Calculated properties

SiH2Cl2 adsorbed at the bare (110) facet of IrO2, molecular adsorption, coverage 0.83 nm⁻² | vdW-DF2 (remark: the same calculation in r2SCAN+rVV10 missed its lab check; the thin slab distorts; at best metastable, as a reacted form is lower in r2SCAN+rVV10) | adsorbate binding energy E_b (more negative = stronger binding) -1.34 eV